Computed values

Q: What does r²SCAN + T-matrix and Boltzmann transport give for Ag on Si's site in 4H-SiC (space group P63mc) (4H polytype, hexagonal (h) Si site, neutral, 3 unpaired electrons, 1e20 defects/cm³) (remark: this method missed its lab check; leaves out scattering by the defect's spin or reorientation)?
A: The mean phonon-defect scattering rate (2 THz) is 1.5 ns⁻¹, the mean phonon-defect scattering rate (3 THz) is 34 ns⁻¹, the mean phonon-defect scattering rate (4 THz) is 650 ns⁻¹, the mean phonon-defect scattering rate (6 THz) is 54 ns⁻¹, the mean phonon-defect scattering rate (8 THz) is 72 ns⁻¹ and the mean phonon-defect scattering rate (12 THz) is 100 ns⁻¹.